Computed values

PBE run on La2TiAl3O9 (space group Cmmm), at 3 GPa finished: density of states within about 0.4 eV of the Fermi level = 0.152 states/eV per atom, spin polarisation near the Fermi level = 99.94 %, largest spin moment on one atom = 1.134 μB
PBEsol run on Pb₇S₆Se (space group C2/m, no. 12), under uniaxial strain of +1% in the [001] direction finished: volume = 26.2 Å³/atom
r2SCAN run on ordered HfSi₀.₇₅Ge₀.₂₅ (space group P2/m, no. 10) finished: energy of formation = -0.46 eV/atom
PBE run on NbMn₂Ni (space group R3̄m, no. 166) finished: largest spin moment on one atom = 2.030 μB
HSE03 run on Pb2TiSnO6 (space group P4/mmm) finished: calculated band gap = 2.82 eV
PBE+D3(BJ) run on HfMoS₄ (space group P6̄m2, no. 187), biaxially strained by -1% in the (0001) plane finished: lattice constant a = 3.291 Å, lattice constant c = 12.06 Å, density = 5.912 g/cm³, mean distance to the nearest neighbour = 2.465 Å, shortest distance from S to its first shell of neighbours = 2.432 Å, longest distance from S to its first shell of neighbours = 2.499 Å
LDA run on BiGaSe2Te (space group R3m) finished: volume = 25.1 Å³/atom
LDA run on Fe3Co (space group Cmmm), +0.75% uniaxial strain along [001] finished: density of states within about 0.2 eV of the Fermi level = 1.331 states/eV per atom, mean Fermi velocity = 2.745 10⁵ m/s, spin polarisation near the Fermi level = -6.58 %, largest spin moment on one atom = 2.137 μB, energy relative to the unstrained cell = 0.372 meV/atom, uniaxial stress, positive in tension = 1.996 GPa
AM05 run on Li6LaYAs4 (space group P2/m) (remark: doubtful: it includes the strain energy of another functional's geometry) finished: energy of formation = -1.02 eV/atom
HSE03 run on CrNbS4, sheet, on the lattice of CrNbSe4 finished: net moment = 0.49 μB/atom
Stillinger-Weber (force field) run on Cd₃Hg₃S₄Se₂ (space group Cm, no. 8) finished: lowest optical phonon at the zone centre (negative if imaginary) = 50.21 cm⁻¹
r2SCAN run on Al₆N₅P (space group P3m1, no. 156) finished: density of states within about 0.4 eV of the Fermi level = 0.056 states/eV per atom